LAK on r2SCAN geometries predicts that an O atom (bonded to 3 In and 1 Zn; 2.70 Å from the defect) at an O vacancy holding one H (charge -1; as H on metal; the missing O was bonded to 2 In and 2 Zn; nearest metals Zn at 1.9 Å, In at 2.1 Å, In at 2.1 Å, Zn at 2.5 Å and In at 3.2 Å) in amorphous phase of In-Ga-Zn-O with 5:1:6 cation stoichiometry (remark: such values missed their lab check; a learned potential made the glass; it may ionize in a larger cell; metals trap two of the electrons, and in HSE06 such forms are almost never as stable as charge +1) has a quadrupole coupling C_Q of ¹⁷O of -1.76 MHz. HSE06 on r2SCAN geometries predicts that an O atom (bonded to 1 In, 1 Ga and 1 Zn; 3.57 Å from the defect) at an O vacancy (charge 0; the missing O was bonded to 1 In and 2 Zn; nearest metals In at 1.7 Å, Zn at 1.7 Å, Zn at 2.9 Å, Ga at 3.1 Å and Ga at 3.3 Å) in amorphous InGaZnO4 of low density (5.24 g/cm³) (remark: such values missed their lab check; a learned potential made the glass) has a quadrupole coupling C_Q of ¹⁷O of 3.38 MHz. r2SCAN with semicore states gives an O atom (bonded to 1 In and 2 Ga at 1.83 to 2.12 Å) in non-crystalline In-Ga oxide of metal composition In:Ga = 2:1 (defect-free, melt-quenched sample 2) (remark: such values missed their lab check; a learned potential made the glass) a quadrupole coupling C_Q of ¹⁷O of 5.79 MHz. r2SCAN meta-GGA predicts that an O atom (bonded to 3 In; 2.80 Å from the defect) at an O vacancy (charge +2; the missing O was bonded to 3 In and 1 Zn; nearest metals In at 2.4 Å, Zn at 2.5 Å, In at 2.6 Å, In at 2.6 Å and In at 3.4 Å) in amorphous phase of In-Ga-Zn-O with 2:1:1 cation stoichiometry (remark: such values missed their lab check; a learned potential made the glass) has a quadrupole coupling C_Q of ¹⁷O of 5.30 MHz and a field-gradient asymmetry η of 0.14. HSE06 on r2SCAN geometries predicts that an O atom (bonded to 1 In and 2 Ga; 2.97 Å from the defect) at interstitial H (charge +1; as a hydroxyl; nearest metals Ga at 2.4 Å, Ga at 2.5 Å, In at 2.7 Å, Ga at 2.8 Å and Ga at 3.0 Å) in non-crystalline In-Ga oxide of metal composition In:Ga = 1:5 (remark: such values missed their lab check; a learned potential made the glass) has a quadrupole coupling C_Q of ¹⁷O of 5.80 MHz. LAK on r2SCAN geometries gives an O atom (bonded to 2 In and 1 Ga at 1.88 to 2.08 Å) in amorphous phase of In-Ga-Zn-O with 10:1:1 cation stoichiometry (defect-free, melt-quenched sample 2) (remark: such values missed their lab check; a learned potential made the glass) a quadrupole coupling C_Q of ¹⁷O of 2.06 MHz. HSE06 on r2SCAN geometries predicts that an O atom (bonded to 2 In and 1 Zn; to 3 In and 1 Zn without the defect; 2.40 Å from the defect) at an O vacancy holding one H (charge -1; as H on metal; the missing O was bonded to 3 In and 1 Ga; nearest metals Ga at 1.6 Å, In at 2.2 Å, In at 2.4 Å, In at 2.5 Å and Ga at 3.4 Å) in amorphous phase of In-Ga-Zn-O with 2:1:2 cation stoichiometry (remark: such values missed their lab check; a learned potential made the glass; it may ionize in a larger cell; metals trap two of the electrons, and in HSE06 such forms are almost never as stable as charge +1; includes a lasting rearrangement of the glass) has a quadrupole coupling C_Q of ¹⁷O of 5.31 MHz. r2SCAN with semicore states predicts that an O atom (bonded to 1 In, 1 Ga and 1 Zn at 1.84 to 2.13 Å) in amorphous phase of In-Ga-Zn-O with 1:1:4 cation stoichiometry (defect-free, melt-quenched sample 4) (remark: such values missed their lab check; a learned potential made the glass) has a quadrupole coupling C_Q of ¹⁷O of 5.22 MHz. LAK on r2SCAN geometries predicts that an O atom (bonded to 2 Ga and 2 Zn; to 2 Ga and 1 Zn without the defect; 2.96 Å from the defect) at an O vacancy (charge 0; the missing O was bonded to 2 Ga and 1 Zn; nearest metals Ga at 1.4 Å, Zn at 1.8 Å, Ga at 2.1 Å, Ga at 3.3 Å and Zn at 3.3 Å) in non-crystalline Ga-Zn oxide of metal composition Ga:Zn = 1:1 (remark: such values missed their lab check; a learned potential made the glass) has a quadrupole coupling C_Q of ¹⁷O of -3.37 MHz. HSE06 on r2SCAN geometries gives an O atom (bonded to 2 In and 1 Ga; 3.94 Å from the defect) at interstitial H (charge +1; as a hydroxyl; nearest metals Zn at 2.3 Å, In at 2.5 Å, Zn at 2.6 Å, In at 2.6 Å and In at 2.8 Å) in amorphous phase of In-Ga-Zn-O with 2:2:1 cation stoichiometry (remark: such values missed their lab check; a learned potential made the glass) a quadrupole coupling C_Q of ¹⁷O of 5.08 MHz. HSE06 on r2SCAN geometries predicts that an O atom (bonded to 3 Ga; 3.93 Å from the defect) at an O vacancy holding two H (charge +2; as one H on metal and a hydroxyl; the missing O was bonded to 4 Ga; nearest metals Ga at 1.8 Å, Ga at 2.0 Å, Ga at 2.2 Å, Ga at 2.2 Å and Ga at 3.3 Å) in non-crystalline In-Ga oxide of metal composition In:Ga = 1:2 (remark: such values missed their lab check; a learned potential made the glass) has a quadrupole coupling C_Q of ¹⁷O of 5.43 MHz. HSE06 on r2SCAN geometries predicts that an O atom (bonded to 1 Ga and 2 Zn at 1.83 to 1.93 Å) in amorphous phase of In-Ga-Zn-O with 1:1:2 cation stoichiometry (defect-free, melt-quenched sample 4) (remark: such values missed their lab check; a learned potential made the glass) has a quadrupole coupling C_Q of ¹⁷O of 5.44 MHz. HSE06 on r2SCAN geometries predicts that an O atom (bonded to 4 In; 3.08 Å from the defect) at an O vacancy holding two H (charge +2; as one H on metal and a hydroxyl; the missing O was bonded to 4 In; nearest metals In at 2.0 Å, In at 2.1 Å, In at 2.7 Å, In at 2.8 Å and In at 3.8 Å) in amorphous form of In₂O₃ (remark: such values missed their lab check; a learned potential made the glass; the sign means little, as η is near 1) has a quadrupole coupling C_Q of ¹⁷O of 3.11 MHz. LAK on r2SCAN geometries predicts that an O atom (bonded to 1 In and 3 Zn at 2.00 to 2.20 Å) in non-crystalline In-Zn oxide of metal composition In:Zn = 1:3 (defect-free, melt-quenched sample 2) (remark: such values missed their lab check; a learned potential made the glass) has a quadrupole coupling C_Q of ¹⁷O of 4.23 MHz. HSE06 on r2SCAN geometries predicts that an O atom (bonded to 3 Ga at 1.84 to 1.99 Å) in amorphous form of Ga₂O₃ (defect-free, melt-quenched sample 3) (remark: such values missed their lab check; a learned potential made the glass) has a quadrupole coupling C_Q of ¹⁷O of 4.86 MHz. r2SCAN with semicore states gives an O atom (bonded to 2 In, 1 Ga and 1 Zn at 1.90 to 2.17 Å) in amorphous In-Ga-Zn oxide (In:Ga:Zn = 4:2:3) (defect-free, quenched sample 1) (remark: such values missed their lab check; a learned potential made the glass) a quadrupole coupling C_Q of ¹⁷O of 1.69 MHz. r2SCAN meta-GGA gives an O atom (bonded to 2 In and 2 Zn; 3.77 Å from the defect) at interstitial H (charge +1; as a hydroxyl; nearest metals In at 2.6 Å, In at 2.6 Å, In at 2.7 Å, Ga at 2.8 Å and Ga at 2.9 Å) in amorphous phase of In-Ga-Zn-O with 3:1:2 cation stoichiometry (remark: such values missed their lab check; a learned potential made the glass) a quadrupole coupling C_Q of ¹⁷O of -2.39 MHz and a field-gradient asymmetry η of 0.41. LAK on r2SCAN geometries predicts that an O atom (bonded to 2 Ga and 1 Zn at 1.87 to 1.91 Å) in non-crystalline Ga-Zn oxide of metal composition Ga:Zn = 2:1 (defect-free, melt-quenched sample 2) (remark: such values missed their lab check; a learned potential made the glass) has a quadrupole coupling C_Q of ¹⁷O of 4.91 MHz. HSE06 on r2SCAN geometries gives an O atom (neighbours Ga at 1.86 Å (which has 4 O), Ga at 1.92 Å (5 O), In at 2.08 Å (6 O); 2.45 Å from the defect) at interstitial H (charge -1; as H on metal; nearest metals Zn at 1.7 Å, Ga at 1.9 Å, Ga at 2.5 Å, Ga at 2.8 Å and Zn at 3.1 Å) in amorphous phase of In-Ga-Zn-O with 1:2:1 cation stoichiometry (remark: such values missed their lab check; a learned potential made the glass; usually not the lowest form at this charge; includes a lasting rearrangement of the glass) a quadrupole coupling C_Q of ¹⁷O of 4.54 MHz and a field-gradient asymmetry η of 0.73. LAK on r2SCAN geometries predicts that an O atom (bonded to 1 Ga and 2 Zn; 3.58 Å from the defect) at interstitial H (charge -1; as a hydroxyl; nearest metals Ga at 2.4 Å, Zn at 2.5 Å, Zn at 2.5 Å, Zn at 2.6 Å and Zn at 3.0 Å) in non-crystalline Ga-Zn oxide of metal composition Ga:Zn = 1:5 (remark: such values missed their lab check; a learned potential made the glass; it may ionize in a larger cell; metals trap two of the electrons, and in HSE06 such forms are almost never as stable as charge +1; includes a lasting rearrangement of the glass) has a quadrupole coupling C_Q of ¹⁷O of 4.72 MHz. r2SCAN meta-GGA predicts that an O atom (bonded to 1 Ga and 2 Zn; 3.27 Å from the defect) at an O vacancy holding one H (charge +1; as H on metal; the missing O was bonded to 2 Ga and 2 Zn; nearest metals Ga at 1.7 Å, Zn at 2.5 Å, Zn at 2.7 Å, Zn at 3.4 Å and Ga at 3.6 Å) in amorphous Ga-Zn oxide (Ga:Zn = 1:2) (remark: such values missed their lab check; a learned potential made the glass; includes a lasting rearrangement of the glass) has a quadrupole coupling C_Q of ¹⁷O of 4.98 MHz and a field-gradient asymmetry η of 0.79. HSE06 on r2SCAN geometries predicts that an O atom (bonded to 3 In and 1 Zn at 2.04 to 2.28 Å) in amorphous phase of In-Ga-Zn-O with 3:1:1 cation stoichiometry (defect-free, melt-quenched sample 4) (remark: such values missed their lab check; a learned potential made the glass) has a quadrupole coupling C_Q of ¹⁷O of 2.68 MHz. HSE06 on r2SCAN geometries gives an O atom (bonded to 1 In and 2 Ga; 2.82 Å from the defect) at interstitial H (charge -1; as a hydroxyl; nearest metals Ga at 2.4 Å, Ga at 2.5 Å, In at 2.7 Å, In at 2.7 Å and Ga at 2.7 Å) in non-crystalline In-Ga oxide of metal composition In:Ga = 1:1 (remark: such values missed their lab check; a learned potential made the glass; metals trap two of the electrons, and in HSE06 such forms are almost never as stable as charge +1; includes a lasting rearrangement of the glass) a quadrupole coupling C_Q of ¹⁷O of 5.63 MHz. r2SCAN with semicore states predicts that an O atom (bonded to 2 Ga and 1 Zn at 1.81 to 2.02 Å) in amorphous phase of In-Ga-Zn-O with 1:3:2 cation stoichiometry (defect-free, melt-quenched sample 4) (remark: such values missed their lab check; a learned potential made the glass) has a quadrupole coupling C_Q of ¹⁷O of 5.57 MHz.